Calculated properties

Formula; Theory; Result
Pm-3m TmTl(100) on P-42m AgIn5Se8(001), fit 2; r2SCAN+rVV10; "minimum distance across the interface d_min 2.62 Å; potential step due to the interface dipole -1.84 eV"
magnesium (101̄1) on an indium phosphide (110) substrate, lattice match 3; r2SCAN+rVV10; "minimum distance across the interface d_min 2.57 Å; potential step due to the interface dipole -0.670 eV"
vanadium nitride (100) on an iron diphosphide (101) substrate; r2SCAN+rVV10; "minimum distance across the interface d_min 2.08 Å; potential step due to the interface dipole -1.30 eV"
calcium (110) on a cobalt aluminate (110) substrate; r2SCAN+rVV10; "minimum distance across the interface d_min 2.24 Å; potential step due to the interface dipole -0.919 eV"
CuAl (112̄) on a Ba₂ZnN₂ (110) substrate; r2SCAN+rVV10; "minimum distance across the interface d_min 1.90 Å; potential step due to the interface dipole 2.29 eV"
CoPt (001) on a ruthenium diselenide (100) substrate; r2SCAN+rVV10; "minimum distance across the interface d_min 2.34 Å; potential step due to the interface dipole -0.103 eV"
ferroelectric orthorhombic zirconia (100) on a neodymium aluminate (011̄2) substrate, lattice match 3; r2SCAN+rVV10; minimum distance across the interface d_min 1.99 Å
I4/mmm Sr2TiO4(001) on Fd-3m Si(100); r2SCAN+rVV10; "minimum distance across the interface d_min 1.74 Å; potential step due to the interface dipole -4.12 eV"
I-42d ZnSiAs2(100) on Fd-3m Si(100), fit 2; r2SCAN+rVV10; minimum distance across the interface d_min 2.37 Å
cubic carbon (111) on a tin diselenide (0001) substrate; r2SCAN+rVV10; minimum distance across the interface d_min 2.05 Å
silver (110) on a tetragonal lead titanate (100) substrate, lattice match 2; r2SCAN+rVV10; "minimum distance across the interface d_min 2.33 Å; potential step due to the interface dipole 0.523 eV"
dicobalt silicide (100) on a strontium metasilicate (111̄) substrate; r2SCAN+rVV10; "minimum distance across the interface d_min 1.83 Å; potential step due to the interface dipole 0.390 eV"
hexagonal carbon (0001) on a Te₃SeO₈ (001) substrate; r2SCAN+rVV10; "minimum distance across the interface d_min 3.11 Å; potential step due to the interface dipole -0.128 eV"
rhodium (111) on a gallium germanium telluride (0001) substrate; r2SCAN+rVV10; "minimum distance across the interface d_min 2.54 Å; potential step due to the interface dipole 0.912 eV"
LaNi₂ (110) on a calcium titanate (100) substrate; r2SCAN+rVV10; "minimum distance across the interface d_min 1.90 Å; potential step due to the interface dipole -1.57 eV"
HfRu (111) on a digallium pentatelluride (100) substrate; r2SCAN+rVV10; "minimum distance across the interface d_min 2.54 Å; potential step due to the interface dipole -1.31 eV"
P63/mmc C(0001) on P42/mbc SeO2(100); r2SCAN+rVV10; "minimum distance across the interface d_min 2.99 Å; potential step due to the interface dipole -0.286 eV"
SrBiO₃ (010) on a cuprous oxide (110) substrate; r2SCAN+rVV10; minimum distance across the interface d_min 1.78 Å
I41md NbP(101) on Pm-3m RbGeI3(110); r2SCAN+rVV10; "minimum distance across the interface d_min 2.38 Å; potential step due to the interface dipole -1.09 eV"
copper (100) on a tin monoxide (001) substrate; r2SCAN+rVV10; "minimum distance across the interface d_min 2.44 Å; potential step due to the interface dipole 0.610 eV"
hafnium nitride (100) on a magnesium orthosilicate (100) substrate; r2SCAN+rVV10; "minimum distance across the interface d_min 2.20 Å; potential step due to the interface dipole 0.762 eV"
Pm-3m FeRh(100) on P63/mmc Ru(10-10); r2SCAN+rVV10; minimum distance across the interface d_min 2.27 Å
Pm-3m Pd3Sn(100) on Pnma BaH2(100); r2SCAN+rVV10; "minimum distance across the interface d_min 1.74 Å; potential step due to the interface dipole 1.63 eV"
zirconium (0001) on a barium fluoride (111) substrate, lattice match 2; r2SCAN+rVV10; "minimum distance across the interface d_min 2.21 Å; potential step due to the interface dipole 2.59 eV"